{"formula": "hafnium dioxide", "sg": "No. 29", "case": "tantalum-strontium pair (Ta_Hf–Sr_Hf), charge 0, spin 1/2, about C1 symmetry, nucleus: Hf with 7 O at 2.03 to 2.27 Å, 4.0 Å from the atom with the most spin", "xc": "HSE06", "remark": "this charge is never the stable one; the electron may be partly the host's own; the isotropic part lacks core polarization", "isotropic hyperfine coupling constant of ¹⁷⁷Hf [MHz]": 16.2, "axial part (A∥ − A_iso)/2 of the ¹⁷⁷Hf hyperfine tensor [MHz]": 4.64}
{"formula": "ordered Hf0.5Zr0.5O2", "sg": "No. 7", "case": "hydrogen-lanthanum pair (H_i–La_Hf), polar orthorhombic phase, Hf and Zr in alternate (001) planes, charge -1, spin 1/2, about C1 symmetry, nucleus: Hf with 7 O at 2.07 to 2.20 Å, 3.39 Å from the atom with the most spin", "xc": "r2SCAN on HSE06 geometries", "remark": "hardly checked against measurements for such a metal; this charge is never the stable one; the isotropic part lacks core polarization", "isotropic hyperfine coupling constant of ¹⁷⁷Hf [MHz]": -9.78, "axial part (A∥ − A_iso)/2 of the ¹⁷⁷Hf hyperfine tensor [MHz]": 1.50}